Calculated properties

Task: estimate the r2SCAN result for the (101) face of Cs$_{2}$K$_{4}$Zn$_{2}$O$_{5}$ (C2/m).
Answer: surface energy 0.3 J/m²

Q: What does r2SCAN+rVV10 give for the (301) face of K$_{2}$TeBr$_{2}$Cl$_{4}$ (I4/m)?
A: The surface energy is 0.2 J/m².

Q: What does r2SCAN+rVV10 give for the (100) surface of Cs2UF7 (P21/c)?
A: The surface energy is 0.2 J/m².

Q: What does r2SCAN give for the (11-20) face of barium calcium niobate (P-3m1)?
A: The surface energy is 1.1 J/m².

Task: estimate the r2SCAN result for the (116) surface of LaPd2As2 (I4/mmm).
Answer: surface energy 0.8 J/m²

Task: estimate the r2SCAN result for the (110) face of ordered Hf$_{0.5}$Zr$_{0.5}$C (P4/mmm).
Answer: surface energy 1.8 J/m²

Task: estimate the r2SCAN result for the (01-1) face of Ga$_{7}$Re(BF$_{4}$)$_{8}$ (P1).
Answer: surface energy 0.1 J/m²

Q: What does r2SCAN+rVV10 give for the (0001) face of ordered Ta$_{0.5}$Nb$_{1.5}$InC (P3m1)?
A: The surface energy is 2.1 J/m².

Q: What does r2SCAN+rVV10 give for the (010) face of cesium monoantimonide (P2$_{1}$2$_{1}$2$_{1}$)?
A: The surface energy is 0.2 J/m².

Q: What does r2SCAN+rVV10 give for the (101) face of HgInAlSe$_{4}$ (I-4) (remark: may be polar)?
A: The surface energy is 0.5 J/m².

Q: What does r2SCAN give for the (112) face of ZrWMo (Imma)?
A: The surface energy is 3.0 J/m².

Task: estimate the r2SCAN result for the (110) surface of B2 NiSi (Pm-3m) (no spin).
Answer: surface energy 0.5 J/m²

Q: What does r2SCAN give for the (114) face of LaPd$_{2}$Cu (I4/mmm)?
A: The surface energy is 0.8 J/m².

Q: What does r2SCAN give for the (0001) face of thallium pyrovanadate (P-3m1)?
A: The surface energy is 0.2 J/m².

Task: estimate the PBEsol result for the (100) surface of In2Ga4O9 (C2/m).
Answer: surface energy 0.5 J/m²

Task: estimate the r2SCAN+rVV10 result for the (101) face of BaPr$_{2}$CuO$_{5}$ (P4/mbm).
Answer: surface energy 1.3 J/m²

Task: estimate the r2SCAN result for the (102) face of AgCu$_{2}$PSe$_{4}$ (I-42m).
Answer: surface energy 0.4 J/m²

Task: estimate the r2SCAN+rVV10 result for the (13-3) face of Mg$_{2}$ZnTe$_{3}$ (Cc).
Answer: surface energy 0.5 J/m²

Task: estimate the r2SCAN result for the (10-13) face of NaPd$_{3}$B (P6/mmm).
Answer: surface energy 1.3 J/m²

Q: What does LDA give for the (11-22) surface of Nb5Ga4 (P63/mcm)?
A: The surface energy is 2.3 J/m².

Q: What does r2SCAN give for the (311) face of Ti$_{5}$O (C2/c)?
A: The surface energy is 2.1 J/m².

Task: estimate the r2SCAN result for the (10-11) face of Ta$_{4}$C$_{3}$ (R3m).
Answer: surface energy 2.7 J/m²

Task: estimate the r2SCAN+rVV10 result for the (111) surface of LiScSb (P4/nmm).
Answer: surface energy 0.8 J/m²

Task: estimate the r2SCAN result for the (101) face of MgFeIr (Imma).
Answer: surface energy 1.6 J/m²